{"formula": "ilmenite-type LiTaO3", "sg": "R-3", "measured": "LiTaO3 (R3c): electronic permittivity 4.527 (single crystal, along c, 300 K, polarized infrared reflectivity), size of the birefringence 0.002 (at 632.8 nm); LiTaO3 (trigonal, R3c): refractive index 2.176 (at 633 nm)", "xc": "r2SCAN+D3(BJ)", "mean high-frequency relative permittivity": 3.910, "direction-averaged n(0)": 1.977, "refractive index difference ne − no": -0.323}
{"formula": "CaPbHfTiO6", "sg": "Pm, monoclinic", "xc": "DFT-PBEsol", "mean high-frequency relative permittivity": 5.539, "direction-averaged n(0)": 2.354}
{"formula": "Hg2As3I", "sg": "C2/c, monoclinic", "xc": "DFT-PBE", "remark": "doubtful", "mean high-frequency relative permittivity": 16.33, "direction-averaged n(0)": 4.041}
{"formula": "NaLiGeTeO6", "sg": "R3, rhombohedral", "xc": "DFT-PBEsol", "mean high-frequency relative permittivity": 3.300, "direction-averaged n(0)": 1.817, "refractive index difference ne − no": -0.236}
{"formula": "SrPbTi2O6", "sg": "Fm-3m, cubic", "measured": "Pb0.5Sr0.5TiO3 (alloy): refractive index 2.27 (film, at 532 nm)", "xc": "DFT-PBE", "mean high-frequency relative permittivity": 7.436, "direction-averaged n(0)": 2.727, "refractive index difference ne − no": 0.000}
{"formula": "AsPI6", "sg": "R3, rhombohedral", "xc": "PBE+D3(BJ)", "mean high-frequency relative permittivity": 8.899, "direction-averaged n(0)": 2.983}
{"formula": "HfZrTiGeO8", "sg": "P2, monoclinic", "xc": "DFT-PBEsol", "mean high-frequency relative permittivity": 4.832, "direction-averaged n(0)": 2.198}
{"formula": "rock salt cesium hydride", "sg": "Fm-3m, cubic", "measured": "refractive index 1.28 (at 589 nm)", "xc": "DFT-PBE", "mean high-frequency relative permittivity": 3.156, "direction-averaged n(0)": 1.777, "refractive index difference ne − no": 0.000}
{"formula": "MgIn2S4", "sg": "Fd-3m", "xc": "DFT-PBE", "mean high-frequency relative permittivity": 6.239}
{"formula": "Au6AsPS6", "sg": "R3, rhombohedral", "xc": "DFT-PBEsol", "mean high-frequency relative permittivity": 11.18, "direction-averaged n(0)": 3.343}
{"formula": "InGaAl2P3As", "sg": "Cm, monoclinic", "xc": "DFT-r2SCAN", "mean high-frequency relative permittivity": 8.742, "direction-averaged n(0)": 2.957}
{"formula": "TiSiC2", "sg": "P63mc, hexagonal", "xc": "DFT-PBE", "remark": "doubtful", "mean high-frequency relative permittivity": 14.74, "direction-averaged n(0)": 3.839}